First-principles data

| compound | system | method | remark | ¹⁷O quadrupolar coupling constant C_Q [MHz] |
|---|---|---|---|---|
| a-InGaZnO (In:Ga:Zn = 1:4:1) | O atom (bonded to 1 In and 2 Ga; 3.88 Å from the defect) at an O vacancy (charge +2; the missing O was bonded to 3 Ga; nearest metals Ga at 1.6 Å, Ga at 2.3 Å, Ga at 3.0 Å, Ga at 3.2 Å and Ga at 3.3 Å) | LAK on r²SCAN geometries | such values missed their lab check; a learned potential made the glass; includes a lasting rearrangement of the glass | 5.48 |